Calculations on the V(O) defect in Bi₃TaO₇ in No. 2 (Wyckoff position 2i (0.47, 0.38, 0.69)) with r2SCAN with HSE06 band edges yield an unpaired electron number in the q = +2 state of 0.00, an unpaired electron number in the q = 0 state of 0.00, an unpaired electron number in the q = -1 state of 1 and an unpaired electron number in the q = -2 state of 0.00. With r2SCAN with HSE06 band edges, we obtain for La vacancy in BaLa2PtO5 in P4/mbm (remark: further charges may be stable) an unpaired electron number in the q = -2 state of 1 and an unpaired electron number in the q = -3 state of 0.00. Calculations on the S(Zn) defect in MgZn₃S₄ in No. 121 (4d site at (0, 0.5, 0.25)) with r2SCAN with HSE06 band edges (remark: further charges may be stable) yield an unpaired electron number in the q = +2 state of 0.00, an unpaired electron number in the q = +1 state of 1, an unpaired electron number in the q = 0 state of 0.00, an unpaired electron number in the q = -1 state of 1 and an unpaired electron number in the q = -2 state of 0.00. With r2SCAN with HSE06 band edges, we obtain for the O(F) defect in Ruddlesden-Popper K₃Zn₂F₇ (Wyckoff position 8g (0, 0.5, 0.09)) an unpaired electron number in the q = +1 state of 2, an unpaired electron number in the q = 0 state of 1 and an unpaired electron number in the q = -1 state of 0.00. With r2SCAN with HSE06 band edges, we obtain for the Ge(Sn) defect in SnGeO₄ in No. 65 an unpaired electron number in the q = +1 state of 1 and an unpaired electron number in the q = 0 state of 0.00. With r2SCAN+rVV10 with HSE06 band edges, we obtain for the La(Ca) defect in Ba₂CaTe₃ in No. 164 an unpaired electron number in the q = +1 state of 0.00 and an unpaired electron number in the q = 0 state of 1. With r2SCAN with HSE06 band edges, we obtain for the Co(Al) defect in Ca₃AlP₃ in No. 62 an unpaired electron number in the q = 0 state of 4, an unpaired electron number in the q = -1 state of 3 and an unpaired electron number in the q = -2 state of 2. Calculations on the Nᵢ defect in MgZn₂N₂ in No. 164 with r2SCAN with HSE06 band edges yield an unpaired electron number in the q = +2 state of 1 and an unpaired electron number in the q = 0 state of 1. Calculations on the V(Rb) defect in Rb₂Pt₃S₄ in No. 69 with r2SCAN+rVV10 with HSE06 band edges (remark: further charges may be stable) yield an unpaired electron number in the q = 0 state of 1 and an unpaired electron number in the q = -1 state of 0.00. With r2SCAN with HSE06 band edges, we obtain for the Si(Mg) defect in clinoenstatite (MgSiO₃) (4e site (0.24, 0.01, 0.46)) (remark: further charges may be stable) an unpaired electron number in the q = +2 state of 0.00, an unpaired electron number in the q = +1 state of 1 and an unpaired electron number in the q = 0 state of 0.00. Calculations on the As(S) defect in Ag₃Cu₃P₂S₈ in No. 1 (crystallographic site 1a located at 0.86, 0.82, 0.28) with r2SCAN with HSE06 band edges (remark: further charges may be stable) yield an unpaired electron number in the q = 0 state of 1 and an unpaired electron number in the q = -1 state of 0.00. Calculations on Cd on Cs's site in CsCdP3O9 in Pnma with r2SCAN with HSE06 band edges yield an unpaired electron number in the q = +1 state of 0.00, an unpaired electron number in the q = 0 state of 1 and an unpaired electron number in the q = -1 state of 0.00. Calculations on the K(Ba) defect in BaSb₂B₂O₇ in No. 155 with r2SCAN with HSE06 band edges (remark: further charges may be stable) yield an unpaired electron number in the q = 0 state of 1 and an unpaired electron number in the q = -1 state of 0.00. With r2SCAN with HSE06 band edges, we obtain for the N(O) defect in TaON in No. 12 (Wyckoff position 4i (0.36, 0, 0.79)) an unpaired electron number in the q = +3 state of 0.00, an unpaired electron number in the q = +2 state of 1, an unpaired electron number in the q = +1 state of 0.00 and an unpaired electron number in the q = -1 state of 0.00. Calculations on the N(O) defect in quartz-type AlAsO₄ (Wyckoff position 6c at (0.12, 0.71, 0.79)) with r2SCAN with HSE06 band edges yield an unpaired electron number in the q = +1 state of 2, an unpaired electron number in the q = 0 state of 1 and an unpaired electron number in the q = -1 state of 0.00. With r2SCAN with HSE06 band edges, we obtain for the V(Sr) defect in Li₂SrGeS₄ in No. 121 (remark: further charges may be stable) an unpaired electron number in the q = +2 state of 0.00, an unpaired electron number in the q = -1 state of 1 and an unpaired electron number in the q = -2 state of 0.00. With r2SCAN+rVV10 with HSE06 band edges, we obtain for N on Se's site in WMoSe4 in P-6m2 (site 2h at 1/3 2/3 0.13) an unpaired electron number in the q = 0 state of 1 and an unpaired electron number in the q = -1 state of 0.00. With r2SCAN with HSE06 band edges, we obtain for the Al(Sn) defect in dolomite-type MgSn(BO₃)₂ (remark: further charges may be stable) an unpaired electron number in the q = 0 state of 1 and an unpaired electron number in the q = -1 state of 0.00. Calculations on the Oᵢ defect in CaAl₂O₄ in No. 11 with r2SCAN with HSE06 band edges (remark: further charges may be stable) yield an unpaired electron number in the q = +1 state of 1, an unpaired electron number in the q = 0 state of 0.00, an unpaired electron number in the q = -1 state of 1 and an unpaired electron number in the q = -2 state of 0.00. With r2SCAN with HSE06 band edges, we obtain for O vacancy in HfZrO4 in P-1 (site 2i at 0.43 0.17 0.34) (remark: further charges may be stable) an unpaired electron number in the q = +2 state of 0.00, an unpaired electron number in the q = +1 state of 1 and an unpaired electron number in the q = 0 state of 0.00. With r2SCAN with HSE06 band edges, we obtain for the Cl(O) defect in LuNbO₄ in No. 13 (Wyckoff position 4g (0.25, 0.07, 0.59)) (remark: further charges may be stable) an unpaired electron number in the q = +1 state of 0.00 and an unpaired electron number in the q = 0 state of 1. Calculations on the Zr(Sr) defect in Sr₇Zr(BO₃)₆ in No. 148 (crystallographic site 3a located at 0, 0, 0) with r2SCAN with HSE06 band edges yield an unpaired electron number in the q = +2 state of 0.00, an unpaired electron number in the q = +1 state of 1 and an unpaired electron number in the q = 0 state of 0.00. With r2SCAN with HSE06 band edges, we obtain for the Seᵢ defect in Zn₃Se₂S in No. 9 an unpaired electron number in the q = +2 state of 0.00, an unpaired electron number in the q = +1 state of 1 and an unpaired electron number in the q = 0 state of 0.00. Calculations on O vacancy in Bi2MgO5 in Pbca (site 8c at 0.03 0.68 0.69) with r2SCAN with HSE06 band edges (remark: further charges may be stable) yield an unpaired electron number in the q = +2 state of 0.00, an unpaired electron number in the q = +1 state of 1 and an unpaired electron number in the q = 0 state of 0.00. Calculations on interstitial Sr in Sr2ZnP2 in Cmc21 with r2SCAN+rVV10 with HSE06 band edges (remark: further charges may be stable) yield an unpaired electron number in the q = +2 state of 0.00, an unpaired electron number in the q = +1 state of 1 and an unpaired electron number in the q = 0 state of 0.00. With r2SCAN with HSE06 band edges, we obtain for the N(O) defect in monoclinic Sr₂ScSbO₆ (4e site (0.31, 0.23, 0.03)) an unpaired electron number in the q = +1 state of 2, an unpaired electron number in the q = 0 state of 1 and an unpaired electron number in the q = -1 state of 0.00. With r2SCAN+rVV10 with HSE06 band edges, we obtain for the Sb(Al) defect in Ga₃AlSb₄ in No. 215 an unpaired electron number in the q = +2 state of 0.00, an unpaired electron number in the q = +1 state of 1 and an unpaired electron number in the q = 0 state of 0.00. With r2SCAN+rVV10 with HSE06 band edges, we obtain for the Te(Sb) defect in ScSbTe₃ in No. 62 an unpaired electron number in the q = +1 state of 0.00, an unpaired electron number in the q = 0 state of 1 and an unpaired electron number in the q = -1 state of 0.00. With r2SCAN with HSE06 band edges, we obtain for the V(Y) defect in Y₃CuSiS₇ in No. 173 (remark: further charges may be stable) an unpaired electron number in the q = +3 state of 0.00, an unpaired electron number in the q = +1 state of 0.00, an unpaired electron number in the q = -2 state of 1 and an unpaired electron number in the q = -3 state of 0.00. With r2SCAN with HSE06 band edges, we obtain for the P(Si) defect in Cu₂MgSiSe₃S in No. 8 an unpaired electron number in the q = +1 state of 0.00, an unpaired electron number in the q = 0 state of 1 and an unpaired electron number in the q = -1 state of 0.00. With r2SCAN with HSE06 band edges, we obtain for the Au(Sr) defect in SrAu₂O₄ in No. 88 an unpaired electron number in the q = +1 state of 0.00, an unpaired electron number in the q = 0 state of 1 and an unpaired electron number in the q = -1 state of 0.00. Calculations on the V(S) defect in KTbS₂ in No. 166 with r2SCAN+rVV10 with HSE06 band edges (remark: further charges may be stable) yield an unpaired electron number in the q = +2 state of 0.00, an unpaired electron number in the q = +1 state of 1 and an unpaired electron number in the q = 0 state of 0.00.